First-principles data

| Formula | System | Method | Remark | Result |
|---|---|---|---|---|
| amorphous phase of In-Ga-Zn-O with 5:1:6 cation stoichiometry | Zn atom (bonded to 5 O; 3.49 Å from the defect) at an O vacancy holding one H (charge +1; as H on metal; the missing O was bonded to 1 In, 1 Ga and 2 Zn; nearest metals Zn at 1.9 Å, In at 2.0 Å, Ga at 2.9 Å, Zn at 3.5 Å and Zn at 3.6 Å) | r2SCAN | such values missed their lab check; a learned potential made the glass; includes a lasting rearrangement of the glass | C_Q (e²qQ/h) of ⁶⁷Zn 13.8 MHz; quadrupolar asymmetry 0.66 |
| Co substituting for Si at the coincidence interface of B20 CoSi(001) with Ta-terminated WC-type TaN(0001) | one antisite atom per 1.54 nm², 8:21 coincidence of surface cells, 0° rotation, TaN strained by -0.5% and -1.5% | r2SCAN | not checked against measurements; an idealized interface, with no sites tried inside the TaN; the host has moments that may be an artifact; the interface was relaxed in a higher electronic state; the conductor would break within itself first | free-surface segregation energy from a substitutional site in bulk CoSi (negative if bound) (antisite atom on the TaN fracture surface) 0.46 eV |
| polar orthorhombic (Pca21) ZrO2 with Ti on 12.5% of the cation sites | (111) layer biaxially strained by 0%, one Zr28Ti4O64 quasirandom cell, no configurational averaging | r²SCAN+rVV10 | not checked against measurements | average low-frequency dielectric constant at constant strain 30.9; out-of-plane static dielectric constant at fixed strain 29.3; mean electronic dielectric constant 5.27; static dielectric constant along the long a axis at fixed strain 23.9; clamped static relative permittivity along b 32.9; κ along the polar axis c (static, fixed strain) 35.8 |
| the gas-phase dissociative ionization e⁻ + SnCl3(OEt) → SnCl3⁺ + OEt + 2 e⁻ | - | B2GP-PLYP-D3(BJ)//ωB97X-D3(BJ) | not checked against measurements; a structure keeps a stray imaginary mode | thermochemical onset at 0 K 11.79 eV |